Relaxed structures from a DFT study of V at the coincidence interface of Cu(111) with Si-terminated 3C-SiC(111)

They can include metastable forms and reference structures, such as a clean host or a free molecule. Learned potentials proposed many of the starting structures, and made any amorphous part.

A periodic cell (C36Cu90Si36V, net moment 2 μB), relaxed in r2SCAN with the first 31 atoms held:
163
Lattice="8.8487 2.1895 0 -6.3205 6.5684 0 0 0 24.6907" pbc="T T T"
Si -6.311 6.565 21.035
Si -2.102 2.193 21.056
Si 0.854 2.906 21.062
Si 3.801 3.646 21.059
Si -4.214 4.379 21.062
Si -1.255 5.106 21.078
Si 1.691 5.828 21.056
Si -3.354 7.295 21.056
Si -0.404 8.031 21.062
C 4.23 1.941 21.624
C 2.111 4.128 21.624
C 5.064 4.869 21.624
C 1.278 1.195 21.674
C 7.186 2.686 21.674
C -0.829 3.401 21.689
C -2.945 5.589 21.689
C 0.008 6.327 21.689
C 2.941 7.057 21.674
Cu 1.317 2.078 23.549
Cu -1.25 2.238 23.498
Cu 6.401 2.279 23.549
Cu -0.014 4.308 23.487
Cu -2.566 4.429 23.487
Cu -3.741 6.535 23.498
Cu 1.226 6.544 23.498
Cu -6.311 6.565 23.499
Cu -1.185 6.579 23.487
Cu 3.686 6.581 23.549
Cu 3.895 2.175 23.578
Cu 2.481 4.3 23.578
Cu 5.029 4.463 23.578
Cu 0.026 1.431 0.906
Cu 2.588 1.438 0.909
Cu 5.132 1.438 0.902
Cu -1.245 3.631 0.88
Cu 1.289 3.599 0.905
Cu 3.833 3.627 0.922
Cu 6.353 3.643 0.911
Cu -5.009 5.834 0.901
Cu -2.472 5.836 0.877
Cu 0.05 5.794 0.88
Cu 2.562 5.798 0.912
Cu 5.085 5.845 0.909
Cu 1.32 7.994 0.9
Cu 1.344 0.69 2.97
Cu -2.456 2.884 2.969
Cu 0.067 2.875 2.965
Cu 2.604 2.874 2.979
Cu 5.138 2.879 2.977
Cu 7.661 2.877 2.971
Cu -3.711 5.081 2.963
Cu -1.187 5.068 2.955
Cu 1.34 5.059 2.967
Cu 3.869 5.072 2.98
Cu -2.437 7.259 2.962
Cu 0.09 7.251 2.962
Cu 2.611 7.258 2.966
Cu -1.156 2.132 5.035
Cu 1.374 2.124 5.033
Cu 3.909 2.129 5.032
Cu 6.434 2.128 5.033
Cu -2.415 4.322 5.031
Cu 0.111 4.314 5.033
Cu 2.64 4.309 5.034
Cu 5.164 4.322 5.037
Cu -6.206 6.509 5.027
Cu -3.667 6.516 5.027
Cu -1.141 6.51 5.03
Cu 1.384 6.499 5.026
Cu 3.91 6.514 5.028
Cu 0.144 1.378 7.087
Cu 2.69 1.384 7.102
Cu 5.206 1.388 7.111
Cu -1.121 3.57 7.102
Cu 1.417 3.551 7.103
Cu 3.939 3.56 7.115
Cu 6.455 3.574 7.097
Cu 2.682 5.745 7.083
Cu -4.899 5.768 7.073
Cu -2.366 5.769 7.097
Cu 0.155 5.752 7.096
Cu 5.2 5.762 7.1
Cu 1.411 7.943 7.074
Cu 1.45 0.644 9.13
Cu 7.751 2.819 9.119
Cu -3.6 5.032 9.136
Cu 1.453 4.979 9.147
Cu 0.194 7.187 9.145
Cu 2.721 7.197 9.104
Cu -2.366 2.835 9.167
Cu 0.166 2.806 9.16
Cu 2.729 2.802 9.224
Cu 5.233 2.827 9.217
Cu -1.07 5.002 9.169
Cu 3.973 5.003 9.166
Cu -2.319 7.212 9.202
Cu -6.135 6.463 11.131
Cu 6.563 2.01 11.215
Cu -1.12 2.061 11.219
Cu 1.532 6.405 11.161
Cu -3.616 6.491 11.203
Cu 4.046 6.49 11.175
Cu 1.412 2.097 11.256
Cu 0.229 4.223 11.275
Cu -2.304 4.31 11.264
Cu 2.775 4.277 11.294
Cu 5.3 4.304 11.322
Cu -1.009 6.375 11.263
V 4.062 2.028 11.584
Si 8.817 2.2 13.449
Si 6.728 4.39 13.449
Si -1.282 5.118 13.436
Si 1.675 5.853 13.45
Si -0.42 8.019 13.443
Si 2.874 0.711 13.458
Si 0.826 2.946 13.452
Si 3.768 3.732 13.476
Si -4.215 4.402 13.455
C 4.178 1.966 13.994
C 1.222 1.232 14.12
C 7.137 2.684 14.113
C -0.861 3.42 14.118
C 2.082 4.162 14.134
C 5.053 4.896 14.131
C -2.96 5.609 14.126
C -0.015 6.33 14.112
C 2.939 7.07 14.111
Si 1.242 1.226 16.006
Si 4.195 1.959 15.968
Si 7.151 2.681 16.002
Si -0.855 3.416 16.012
Si 2.094 4.154 16.019
Si 5.049 4.883 16.018
Si -2.961 5.604 16.011
Si -0.008 6.332 16.004
Si 2.942 7.065 16.003
C -0.438 1.711 16.634
C 2.52 2.439 16.614
C 5.461 3.166 16.612
C -2.536 3.906 16.647
C 0.408 4.632 16.644
C 3.363 5.365 16.64
C -4.645 6.093 16.631
C -1.695 6.831 16.614
C 1.256 7.549 16.629
Si -0.426 1.707 18.524
Si 2.53 2.434 18.523
Si 5.472 3.164 18.523
Si -2.532 3.9 18.54
Si 0.417 4.624 18.538
Si 3.367 5.358 18.533
Si -4.637 6.086 18.523
Si -1.685 6.822 18.527
Si 1.262 7.544 18.521
C -0.001 0.003 19.144
C -2.106 2.193 19.148
C 3.791 3.652 19.142
C -3.372 7.296 19.148
C 5.905 1.465 19.15
C 0.841 2.914 19.15
C -4.219 4.389 19.157
C -1.266 5.117 19.166
C 1.68 5.846 19.154

A periodic cell (C36Cu90Si36V, net moment 2 μB), relaxed in r2SCAN with the first 31 atoms held:
163
Lattice="8.8487 2.1895 0 -6.3205 6.5684 0 0 0 24.6907" pbc="T T T"
Si -6.311 6.565 21.035
Si -2.102 2.193 21.056
Si 0.854 2.906 21.062
Si 3.801 3.646 21.059
Si -4.214 4.379 21.062
Si -1.255 5.106 21.078
Si 1.691 5.828 21.056
Si -3.354 7.295 21.056
Si -0.404 8.031 21.062
C 4.23 1.941 21.624
C 2.111 4.128 21.624
C 5.064 4.869 21.624
C 1.278 1.195 21.674
C 7.186 2.686 21.674
C -0.829 3.401 21.689
C -2.945 5.589 21.689
C 0.008 6.327 21.689
C 2.941 7.057 21.674
Cu 1.317 2.078 23.549
Cu -1.25 2.238 23.498
Cu 6.401 2.279 23.549
Cu -0.014 4.308 23.487
Cu -2.566 4.429 23.487
Cu -3.741 6.535 23.498
Cu 1.226 6.544 23.498
Cu -6.311 6.565 23.499
Cu -1.185 6.579 23.487
Cu 3.686 6.581 23.549
Cu 3.895 2.175 23.578
Cu 2.481 4.3 23.578
Cu 5.029 4.463 23.578
Cu -0.002 1.377 0.903
Cu 2.562 1.384 0.91
Cu 5.102 1.386 0.902
Cu 1.263 3.544 0.902
Cu -1.272 3.578 0.882
Cu 3.807 3.574 0.919
Cu 6.323 3.59 0.917
Cu 0.025 5.741 0.873
Cu 2.539 5.747 0.914
Cu -5.036 5.779 0.908
Cu -2.499 5.781 0.882
Cu 5.059 5.793 0.913
Cu 1.293 7.941 0.9
Cu 1.293 0.588 2.973
Cu -2.508 2.782 2.975
Cu 0.014 2.767 2.965
Cu 2.551 2.771 2.979
Cu 5.082 2.775 2.981
Cu 7.609 2.771 2.971
Cu -3.764 4.978 2.975
Cu -1.237 4.963 2.953
Cu 1.285 4.954 2.961
Cu 3.817 4.967 2.979
Cu 0.033 7.146 2.955
Cu -2.491 7.155 2.967
Cu 2.557 7.154 2.971
Cu -1.233 1.972 5.038
Cu 1.298 1.972 5.037
Cu 3.826 1.973 5.038
Cu 6.352 1.972 5.027
Cu -2.49 4.17 5.04
Cu 0.032 4.152 5.029
Cu 2.558 4.16 5.03
Cu 5.086 4.168 5.041
Cu -1.22 6.349 5.029
Cu 1.3 6.346 5.019
Cu -3.745 6.363 5.041
Cu 3.829 6.356 5.03
Cu 2.568 8.546 5.03
Cu 0.049 1.173 7.103
Cu 2.575 1.182 7.127
Cu 1.307 3.344 7.109
Cu -1.218 3.354 7.115
Cu 3.82 3.363 7.109
Cu 6.353 3.369 7.092
Cu 0.05 5.536 7.084
Cu 2.569 5.547 7.081
Cu -5 5.563 7.082
Cu -2.47 5.561 7.114
Cu 5.095 5.561 7.101
Cu -1.221 7.745 7.096
Cu 1.31 7.742 7.063
Cu 7.616 2.57 9.117
Cu 1.321 4.723 9.147
Cu 0.069 6.929 9.115
Cu 2.588 6.948 9.1
Cu 1.333 0.37 9.181
Cu 0.061 2.529 9.217
Cu 5.091 2.582 9.153
Cu -1.193 4.737 9.176
Cu -3.718 4.769 9.154
Cu 3.829 4.766 9.162
Cu 6.348 4.765 9.168
Cu -2.453 6.961 9.191
Cu 2.566 2.552 9.255
Cu 1.373 6.126 11.145
Cu 2.505 8.327 11.136
Cu 6.33 1.737 11.152
Cu -1.307 1.773 11.216
Cu -1.147 6.105 11.228
Cu 3.894 6.218 11.199
Cu 0.102 3.926 11.276
Cu -2.435 3.951 11.301
Cu 2.62 3.985 11.328
Cu 5.071 3.976 11.275
Cu -3.672 6.106 11.262
Cu 3.878 1.758 11.352
V 1.281 1.609 11.576
Si -0.024 0.074 13.427
Si 5.9 1.511 13.45
Si -2.103 2.263 13.442
Si -4.197 4.444 13.437
Si -1.267 5.176 13.447
Si 2.977 0.79 13.459
Si 0.82 3.105 13.494
Si 3.803 3.706 13.468
Si 1.709 5.925 13.451
C 1.26 1.33 13.993
C 4.225 2.005 14.126
C 7.158 2.741 14.105
C -0.866 3.49 14.147
C 2.13 4.236 14.143
C 5.063 4.93 14.119
C -2.948 5.662 14.119
C 0.01 6.383 14.114
C 2.969 7.143 14.1
Si 1.267 1.286 15.963
Si 4.225 1.991 16.016
Si 7.164 2.723 15.995
Si -0.847 3.467 16.024
Si 2.121 4.201 16.026
Si 5.063 4.915 16.014
Si -2.943 5.649 16.01
Si 0.009 6.371 16.007
Si 2.958 7.113 15.994
C -0.414 1.75 16.608
C 2.532 2.48 16.617
C 5.486 3.209 16.637
C -2.53 3.946 16.648
C 0.428 4.669 16.647
C 3.382 5.413 16.641
C -4.632 6.15 16.604
C -1.675 6.855 16.641
C 1.272 7.589 16.625
Si -0.411 1.729 18.514
Si 2.534 2.456 18.525
Si 5.486 3.19 18.531
Si -2.525 3.924 18.541
Si 0.428 4.647 18.541
Si 3.378 5.384 18.534
Si -4.629 6.117 18.513
Si -1.673 6.837 18.538
Si 1.271 7.567 18.519
C 0.007 0.024 19.139
C 2.957 0.748 19.148
C -2.092 2.215 19.148
C 3.798 3.673 19.14
C 5.915 1.484 19.154
C 0.848 2.934 19.151
C -4.212 4.415 19.153
C -1.256 5.132 19.172
C 1.689 5.867 19.154

A periodic cell (C36Cu90Si36V, net moment 2 μB), relaxed in r2SCAN with the first 31 atoms held:
163
Lattice="8.8487 2.1895 0 -6.3205 6.5684 0 0 0 24.6907" pbc="T T T"
Si -6.311 6.565 21.035
Si -2.102 2.193 21.056
Si 0.854 2.906 21.062
Si 3.801 3.646 21.059
Si -4.214 4.379 21.062
Si -1.255 5.106 21.078
Si 1.691 5.828 21.056
Si -3.354 7.295 21.056
Si -0.404 8.031 21.062
C 4.23 1.941 21.624
C 2.111 4.128 21.624
C 5.064 4.869 21.624
C 1.278 1.195 21.674
C 7.186 2.686 21.674
C -0.829 3.401 21.689
C -2.945 5.589 21.689
C 0.008 6.327 21.689
C 2.941 7.057 21.674
Cu 1.317 2.078 23.549
Cu -1.25 2.238 23.498
Cu 6.401 2.279 23.549
Cu -0.014 4.308 23.487
Cu -2.566 4.429 23.487
Cu -3.741 6.535 23.498
Cu 1.226 6.544 23.498
Cu -6.311 6.565 23.499
Cu -1.185 6.579 23.487
Cu 3.686 6.581 23.549
Cu 3.895 2.175 23.578
Cu 2.481 4.3 23.578
Cu 5.029 4.463 23.578
Cu -0.079 1.383 0.899
Cu 2.486 1.386 0.914
Cu 5.026 1.386 0.905
Cu -1.347 3.582 0.879
Cu 1.19 3.551 0.899
Cu 3.732 3.582 0.922
Cu 6.246 3.595 0.915
Cu -0.049 5.746 0.874
Cu -5.112 5.786 0.911
Cu -2.573 5.785 0.884
Cu 2.462 5.755 0.907
Cu 4.98 5.8 0.912
Cu 1.215 7.947 0.904
Cu 1.14 0.601 2.977
Cu -2.656 2.793 2.972
Cu -0.13 2.779 2.962
Cu 2.406 2.782 2.98
Cu 4.936 2.785 2.974
Cu 7.461 2.783 2.969
Cu -3.912 4.989 2.978
Cu -1.385 4.971 2.954
Cu 1.139 4.965 2.962
Cu 3.667 4.983 2.98
Cu -2.641 7.164 2.971
Cu -0.116 7.153 2.957
Cu 2.407 7.164 2.968
Cu -1.452 1.992 5.029
Cu 1.083 1.994 5.043
Cu 3.614 1.991 5.036
Cu 6.137 1.984 5.018
Cu -2.711 4.183 5.042
Cu -0.183 4.169 5.031
Cu 2.341 4.18 5.034
Cu 4.862 4.186 5.029
Cu -3.97 6.38 5.043
Cu -1.442 6.359 5.031
Cu 1.078 6.36 5.022
Cu 3.604 6.378 5.037
Cu 2.345 8.558 5.029
Cu -0.242 1.201 7.083
Cu 2.297 1.208 7.118
Cu -1.507 3.38 7.112
Cu 1.022 3.383 7.126
Cu 3.539 3.392 7.102
Cu 6.067 3.388 7.063
Cu -0.244 5.548 7.099
Cu -5.301 5.588 7.095
Cu -2.768 5.574 7.117
Cu 2.268 5.572 7.101
Cu 4.797 5.586 7.094
Cu -1.502 7.755 7.086
Cu 1.017 7.755 7.067
Cu 0.985 0.427 9.145
Cu 4.758 2.589 9.126
Cu 7.273 2.586 9.091
Cu 5.983 4.786 9.126
Cu -0.293 6.931 9.125
Cu 2.219 6.985 9.137
Cu -0.303 2.575 9.195
Cu 2.237 2.612 9.211
Cu -1.572 4.745 9.214
Cu 0.935 4.747 9.238
Cu -4.113 4.806 9.165
Cu 3.461 4.805 9.164
Cu -2.803 6.974 9.182
Cu 5.967 1.74 11.129
Cu 7.105 3.945 11.144
Cu 2.197 8.452 11.149
Cu -3.019 3.981 11.236
Cu 4.617 3.95 11.193
Cu -1.593 6.139 11.245
Cu 0.95 6.196 11.237
Cu 0.933 1.785 11.289
Cu 3.457 1.771 11.28
Cu -4.12 6.2 11.277
Cu 3.401 6.23 11.275
Cu 2.164 3.996 11.413
V -0.503 3.843 11.578
Si 0.062 0.052 13.44
Si 5.966 1.526 13.447
Si -2.049 2.262 13.418
Si -4.153 4.432 13.434
Si 2.993 0.774 13.453
Si 0.962 2.961 13.488
Si 3.864 3.689 13.456
Si -1.228 5.271 13.488
Si 1.745 5.881 13.464
C -0.765 3.506 14.001
C 1.319 1.259 14.129
C 4.271 1.987 14.115
C 7.228 2.751 14.094
C 2.192 4.188 14.139
C 5.124 4.92 14.101
C -2.915 5.656 14.14
C 0.074 6.41 14.146
C 3.009 7.104 14.108
Si 1.31 1.255 16.015
Si 4.26 1.981 16.011
Si 7.21 2.725 15.991
Si -0.786 3.467 15.97
Si 2.167 4.174 16.026
Si 5.106 4.903 15.999
Si -2.911 5.642 16.02
Si 0.055 6.381 16.023
Si 2.998 7.094 16.005
C -0.38 1.76 16.606
C 2.574 2.465 16.641
C 5.524 3.2 16.628
C -2.474 3.932 16.615
C 0.47 4.664 16.626
C 3.423 5.393 16.637
C -4.596 6.121 16.64
C -1.639 6.848 16.646
C 1.316 7.593 16.634
Si -0.394 1.733 18.514
Si 2.561 2.45 18.535
Si 5.508 3.185 18.527
Si -2.494 3.914 18.527
Si 0.45 4.64 18.533
Si 3.403 5.373 18.532
Si -4.606 6.103 18.528
Si -1.652 6.834 18.54
Si 1.296 7.569 18.524
C 0.027 0.026 19.141
C -2.074 2.211 19.147
C 3.821 3.667 19.145
C 1.709 5.862 19.147
C 2.977 0.741 19.155
C 5.934 1.481 19.155
C 0.869 2.932 19.151
C -4.186 4.402 19.151
C -1.235 5.126 19.166

A periodic cell (C36Cu90Si36V, net moment 2 μB), relaxed in r2SCAN with the first 31 atoms held:
163
Lattice="8.8487 2.1895 0 -6.3205 6.5684 0 0 0 24.6907" pbc="T T T"
Si -6.311 6.565 21.035
Si -2.102 2.193 21.056
Si 0.854 2.906 21.062
Si 3.801 3.646 21.059
Si -4.214 4.379 21.062
Si -1.255 5.106 21.078
Si 1.691 5.828 21.056
Si -3.354 7.295 21.056
Si -0.404 8.031 21.062
C 4.23 1.941 21.624
C 2.111 4.128 21.624
C 5.064 4.869 21.624
C 1.278 1.195 21.674
C 7.186 2.686 21.674
C -0.829 3.401 21.689
C -2.945 5.589 21.689
C 0.008 6.327 21.689
C 2.941 7.057 21.674
Cu 1.317 2.078 23.549
Cu -1.25 2.238 23.498
Cu 6.401 2.279 23.549
Cu -0.014 4.308 23.487
Cu -2.566 4.429 23.487
Cu -3.741 6.535 23.498
Cu 1.226 6.544 23.498
Cu -6.311 6.565 23.499
Cu -1.185 6.579 23.487
Cu 3.686 6.581 23.549
Cu 3.895 2.175 23.578
Cu 2.481 4.3 23.578
Cu 5.029 4.463 23.578
Cu -0.121 1.428 0.9
Cu 2.448 1.433 0.917
Cu 4.986 1.429 0.914
Cu -1.387 3.626 0.876
Cu 1.15 3.597 0.897
Cu 3.692 3.622 0.925
Cu 6.205 3.636 0.915
Cu -5.156 5.831 0.906
Cu -2.614 5.829 0.884
Cu -0.09 5.79 0.879
Cu 2.419 5.802 0.908
Cu 4.938 5.844 0.906
Cu 1.173 7.991 0.907
Cu 1.058 0.687 2.971
Cu -2.738 2.881 2.963
Cu -0.211 2.869 2.962
Cu 2.323 2.871 2.979
Cu 4.857 2.869 2.984
Cu 7.378 2.868 2.97
Cu -3.997 5.076 2.968
Cu -1.467 5.058 2.956
Cu 1.059 5.052 2.965
Cu 3.587 5.068 2.98
Cu -2.722 7.25 2.978
Cu -0.194 7.237 2.97
Cu 2.325 7.252 2.975
Cu -1.573 2.121 5.02
Cu 0.959 2.123 5.037
Cu 3.491 2.124 5.036
Cu 6.021 2.106 5.033
Cu 8.541 2.12 5.036
Cu -2.842 4.315 5.029
Cu -0.308 4.307 5.034
Cu 2.224 4.311 5.037
Cu 4.751 4.314 5.029
Cu -4.098 6.506 5.041
Cu -1.563 6.489 5.042
Cu 0.963 6.485 5.039
Cu 3.483 6.508 5.037
Cu -0.407 1.37 7.08
Cu 2.13 1.379 7.103
Cu 4.657 1.358 7.095
Cu 5.917 3.549 7.069
Cu -1.678 3.558 7.081
Cu 0.864 3.565 7.108
Cu 3.39 3.565 7.102
Cu -2.939 5.748 7.108
Cu -0.398 5.732 7.126
Cu 2.12 5.746 7.122
Cu -5.474 5.752 7.111
Cu 4.636 5.755 7.094
Cu 0.861 7.916 7.098
Cu 0.769 0.643 9.148
Cu -0.504 2.808 9.125
Cu 4.567 2.804 9.134
Cu 7.092 2.791 9.114
Cu 5.8 4.988 9.116
Cu 2.049 2.829 9.174
Cu -4.322 5.011 9.169
Cu -1.782 4.977 9.166
Cu 3.281 5.01 9.189
Cu -3.033 7.192 9.167
Cu -0.511 7.156 9.185
Cu 1.996 7.166 9.224
Cu 0.767 4.991 9.251
Cu -1.875 2.047 11.131
Cu 0.681 2.13 11.203
Cu 5.743 2.067 11.165
Cu 8.302 2.104 11.194
Cu -3.208 4.195 11.206
Cu 4.44 4.195 11.219
Cu -1.979 6.401 11.25
Cu 3.216 2.026 11.272
Cu -0.67 4.21 11.256
Cu 3.171 6.427 11.346
Cu -4.425 6.459 11.273
Cu 1.942 4.227 11.402
V 0.493 6.441 11.576
Si -2.008 2.206 13.449
Si -4.094 4.372 13.447
Si -1.16 5.124 13.432
Si -3.278 7.296 13.429
Si 6.011 1.52 13.45
Si 0.933 2.927 13.459
Si 3.891 3.621 13.462
Si 1.896 5.808 13.51
Si -6.214 6.562 13.453
C 0.149 6.342 14.001
C 1.361 1.22 14.112
C 4.315 1.929 14.117
C 7.274 2.7 14.124
C -0.748 3.427 14.111
C 2.22 4.107 14.148
C 5.15 4.857 14.117
C -2.838 5.602 14.104
C 3.09 7.066 14.145
Si 1.341 1.22 16.006
Si 4.293 1.944 16.009
Si 7.245 2.69 16.006
Si -0.77 3.415 16.004
Si 2.19 4.125 16.031
Si 5.131 4.862 16.011
Si -2.866 5.596 16.001
Si 0.099 6.333 15.97
Si 3.046 7.057 16.023
C -0.345 1.713 16.633
C 2.605 2.424 16.644
C 5.553 3.161 16.636
C -2.458 3.895 16.636
C 0.495 4.633 16.62
C 3.445 5.351 16.645
C -4.551 6.089 16.636
C -1.592 6.806 16.613
C 1.345 7.546 16.614
Si -0.374 1.707 18.523
Si 2.579 2.427 18.536
Si 5.526 3.163 18.531
Si -2.484 3.894 18.535
Si 0.467 4.624 18.53
Si 3.418 5.35 18.537
Si -4.583 6.082 18.526
Si -1.627 6.808 18.527
Si 1.311 7.54 18.517
C 3.836 3.647 19.148
C 1.724 5.843 19.15
C -6.277 6.569 19.138
C -3.321 7.289 19.15
C -2.059 2.191 19.152
C 0.885 2.916 19.151
C -4.175 4.384 19.156
C -1.221 5.107 19.165
C -0.37 8.028 19.151

A periodic cell (C36Cu90Si36V, net moment 2.3 μB), relaxed in r2SCAN with the first 31 atoms held:
163
Lattice="8.8487 2.1895 0 -6.3205 6.5684 0 0 0 24.6907" pbc="T T T"
Si -6.311 6.565 21.035
Si -2.102 2.193 21.056
Si 0.854 2.906 21.062
Si 3.801 3.646 21.059
Si -4.214 4.379 21.062
Si -1.255 5.106 21.078
Si 1.691 5.828 21.056
Si -3.354 7.295 21.056
Si -0.404 8.031 21.062
C 4.23 1.941 21.624
C 2.111 4.128 21.624
C 5.064 4.869 21.624
C 1.278 1.195 21.674
C 7.186 2.686 21.674
C -0.829 3.401 21.689
C -2.945 5.589 21.689
C 0.008 6.327 21.689
C 2.941 7.057 21.674
Cu 1.317 2.078 23.549
Cu -1.25 2.238 23.498
Cu 6.401 2.279 23.549
Cu -0.014 4.308 23.487
Cu -2.566 4.429 23.487
Cu -3.741 6.535 23.498
Cu 1.226 6.544 23.498
Cu -6.311 6.565 23.499
Cu -1.185 6.579 23.487
Cu 3.686 6.581 23.549
Cu 3.895 2.175 23.578
Cu 2.481 4.3 23.578
Cu 5.029 4.463 23.578
Cu -0.01 1.454 0.896
Cu 2.558 1.46 0.909
Cu 5.099 1.456 0.902
Cu 1.256 3.619 0.902
Cu 3.802 3.647 0.92
Cu -1.279 3.65 0.875
Cu 6.318 3.663 0.909
Cu 0.018 5.814 0.875
Cu 2.529 5.819 0.908
Cu -5.04 5.856 0.896
Cu -2.503 5.855 0.875
Cu 5.05 5.866 0.902
Cu 1.287 8.011 0.896
Cu -1.249 5.107 2.945
Cu 1.274 0.737 2.956
Cu -2.524 2.926 2.96
Cu 0.001 2.915 2.957
Cu 2.542 2.914 2.975
Cu 5.074 2.919 2.975
Cu 7.595 2.911 2.956
Cu -3.775 5.122 2.956
Cu 1.277 5.097 2.96
Cu 3.803 5.111 2.975
Cu -2.503 7.301 2.959
Cu 0.025 7.288 2.956
Cu 2.552 7.299 2.956
Cu -1.259 2.18 5.007
Cu 1.274 2.191 5.024
Cu 3.815 2.189 5.032
Cu 6.339 2.181 5.024
Cu -2.512 4.381 5.018
Cu 0.015 4.374 5.019
Cu 2.545 4.37 5.032
Cu 5.068 4.38 5.032
Cu -6.303 6.567 5.011
Cu -3.776 6.581 5.006
Cu -1.24 6.566 5.018
Cu 1.296 6.561 5.007
Cu 3.816 6.57 5.022
Cu 0.007 1.453 7.061
Cu 2.55 1.471 7.081
Cu 5.085 1.454 7.099
Cu -1.253 3.633 7.072
Cu 1.277 3.64 7.1
Cu 3.812 3.644 7.113
Cu 6.326 3.641 7.081
Cu -5.033 5.846 7.059
Cu -2.514 5.85 7.071
Cu 0.037 5.834 7.072
Cu 2.561 5.825 7.08
Cu 5.075 5.843 7.1
Cu 1.293 8.016 7.06
Cu 1.29 0.729 9.108
Cu 0.024 2.887 9.149
Cu 7.601 2.918 9.108
Cu -3.796 5.118 9.147
Cu 0.046 7.311 9.148
Cu 2.551 7.289 9.107
Cu -2.538 2.896 9.159
Cu 2.553 2.924 9.188
Cu 5.069 2.913 9.187
V -1.242 5.106 9.181
Cu 1.319 5.087 9.158
Cu 3.821 5.098 9.186
Cu -2.507 7.333 9.158
Cu -6.3 6.565 11.121
Cu 6.345 2.136 11.221
Cu -1.308 2.163 11.186
Cu 1.241 2.208 11.222
Cu 1.339 6.519 11.183
Cu -3.759 6.634 11.183
Cu 3.857 6.593 11.218
Cu 0.018 4.342 11.294
Cu -2.532 4.398 11.293
Cu -1.212 6.578 11.293
Cu 3.804 2.195 11.363
Cu 2.564 4.38 11.36
Cu 5.077 4.363 11.363
Si 2.943 0.738 13.445
Si 6.749 4.357 13.446
Si 1.712 5.843 13.445
Si -6.312 6.566 13.446
Si 0.845 2.938 13.451
Si 3.802 3.647 13.483
Si -4.183 4.372 13.451
Si -1.255 5.106 13.453
Si -0.427 8.009 13.451
C 1.263 1.226 14.107
C 4.215 1.94 14.121
C 7.167 2.658 14.107
C -0.845 3.403 14.108
C 2.117 4.141 14.121
C 5.072 4.858 14.121
C -2.935 5.602 14.108
C 0.014 6.312 14.108
C 2.974 7.055 14.107
Si 1.269 1.22 16
Si 4.218 1.944 16.016
Si 7.169 2.667 16
Si -0.838 3.403 16.008
Si 2.118 4.137 16.017
Si 5.067 4.859 16.017
Si -2.938 5.596 16.008
Si 0.011 6.318 16.008
Si 2.966 7.053 16
C -0.418 1.698 16.626
C 2.534 2.431 16.637
C 5.488 3.156 16.637
C -2.521 3.893 16.637
C 0.428 4.616 16.638
C 3.382 5.352 16.637
C -4.625 6.084 16.626
C -1.673 6.808 16.637
C 1.277 7.535 16.626
Si -0.414 1.7 18.521
Si 2.537 2.428 18.532
Si 5.488 3.16 18.532
Si -2.521 3.893 18.537
Si 0.429 4.616 18.537
Si 3.379 5.35 18.532
Si -4.625 6.08 18.52
Si -1.673 6.809 18.537
Si 1.273 7.537 18.521
C 3.801 3.646 19.147
C -6.312 6.565 19.141
C -2.093 2.189 19.152
C 0.848 2.909 19.155
C -4.209 4.383 19.155
C -1.255 5.106 19.169
C 1.69 5.838 19.152
C -3.362 7.29 19.152
C -0.404 8.026 19.155
